DFT results

At the r²SCAN+rVV10 level, orthorhombic RhPSe [Pca21, orthorhombic] shows a heat of formation of -0.77 eV per atom.